Computed values

r2SCAN meta-GGA run on Al₅Ni₃Pt₂ (space group #10), uniaxial [001] strain of -1.2% finished: volume = 12.8 A^3/atom
GFN1-xTB (tight binding) run on ordered Al₀.₄Ga₀.₆As (space group #44) finished: volume = 23.1 A^3/atom
HSE06 hybrid DFT run on Ni₂AgIO₆ (space group #146), ε_biax = -1% in the (0001) plane (remark: not the ground state) finished: magnetic moment = 0.40 μ_B/atom
HSE06 hybrid DFT run on LuCuO2 (space group R-3m) finished: calculated band gap = 3.91 eV
r2SCAN meta-GGA run on Ga3BP4 (space group I-42m), at 12 GPa finished: lattice parameter along the a axis = 5.061 Å, cell parameter along the c axis = 20.15 Å, volumetric mass density = 4.426 g/cm^3, average nearest-neighbour interatomic distance = 2.079 Å, distance from phosphorus to the closest atom in its first coordination shell = 1.957 Å, d_max from P to its first coordination shell = 1.973 Å
DFT (PBEsol) run on AgNiIn2 (space group P3m1), at 12 GPa (remark: doubtful: the k-mesh, or the interpolation on it, may be too coarse) finished: density of states within about 0.2 eV of the Fermi energy = 0.454 states/eV per atom, Fermi velocity averaged over the Fermi surface = 6.101 10⁵ m/s
r2SCAN meta-GGA run on Co₄Ir₂MoTa (space group #65) finished: density of states within about 0.2 eV of the Fermi energy = 0.449 states/eV per atom, spin polarisation in the vicinity of the Fermi level = -36.04 %, highest spin moment of any atom = 0.795 μ_B
DFT (PBEsol) run on Fe₂MnSiGe (space group #51) finished: volume = 12.3 A^3/atom
r2SCAN+D3(BJ) run on C2H5F6N2Bi (space group P21/c), on the lattice of C2H5F6N2Sb finished: calculated smallest direct gap = 3.488 eV
MACE-MPA-0 (machine-learned potential) run on Sn₂Cd₂Ag₄SOTe₆ (space group #8) finished: volume = 30.6 A^3/atom
r2SCAN+rVV10 run on HfZrNiCo (space group F-43m), on the lattice of HfZrRuCo finished: magnetic moment = 0.06 μ_B/atom
r2SCAN meta-GGA run on GeTeF₆ (space group #148), 10 GPa finished: mh* (harmonic average over directions) = 0.512 m_e
MACE-MPA-0 (machine-learned potential) run on InPt₆Cr (space group #123) finished: single-crystal elastic constant C44 = 85.20 GPa, Poisson's ratio (Voigt–Reuss–Hill average) = 0.347, polycrystalline P-wave velocity = 4.183 km/s, polycrystalline transverse sound velocity = 2.024 km/s, θD from elastic constants = 269.7 K
DFT-LDA run on RhCoAs₂ (space group #164) (remark: doubtful: it includes the strain energy of another functional's geometry) finished: formation energy = -0.37 eV/atom
r2SCAN meta-GGA run on AcMnTeO6 (space group P-31c) (remark: doubtful: the average over energy may be far from the value at the Fermi level itself, and can even change the other way) finished: density of states within about 0.4 eV of the Fermi energy = 0.272 states/eV per atom
HSE06 hybrid DFT run on CdHgZn2S4 (space group I-42m), -2% uniaxial strain along [001] finished: lattice parameter along the a axis = 5.678 Å, cell parameter along the c axis = 11.22 Å, volumetric mass density = 5.249 g/cm^3, average nearest-neighbour interatomic distance = 2.410 Å, distance from sulfur to the closest atom in its first coordination shell = 2.368 Å, d_max from S to its first coordination shell = 2.545 Å
WC run on Cd₂Zn₄NiRe (space group #123) finished: calculated band gap = 0.00 eV
HSE06 hybrid DFT run on Zr₃Sr₂O₈ (space group #12), 8 GPa finished: calculated smallest direct gap = 5.806 eV, mh* (harmonic average over directions) = 1.936 m_e
optB88-vdW run on Cu₃Ni₂Co₂ (space group #44), 8 GPa finished: density of states within about 0.2 eV of the Fermi energy = 1.039 states/eV per atom, spin polarisation in the vicinity of the Fermi level = -67.29 %, highest spin moment of any atom = 1.498 μ_B
HSE06+BSE run on Ba₃As₂O₈ (space group #166), constrained to the Ba₃Nb₂O₈ lattice finished: exciton binding energy (lowest direct state) = 1.035 eV, refractive index at λ = 589 nm from the Bethe–Salpeter equation = 1.882
r2SCAN meta-GGA run on NiGe2 (space group Cmce), -1% biaxial strain in the (010) plane (remark: doubtful) finished: E_strain = 2.284 meV atom⁻¹
r2SCAN+D3(BJ) run on γ-InSe (space group R3m), -1.2% biaxial strain in the (10-10) plane finished: calculated smallest direct gap = 0.796 eV; vs measured: unstrained InSe (rhombohedral, R3m): smallest direct gap = 1.35 eV
HSE06 hybrid DFT run on ludlamite H₈Fe₃P₂O₁₂ finished: lowest zone-centre optic mode frequency (negative when imaginary) = 76.45 1/cm
HSE06 hybrid DFT run on Cu₁₅Co (space group #187) (remark: doubtful) finished: magnetic moment = 0.13 μ_B/atom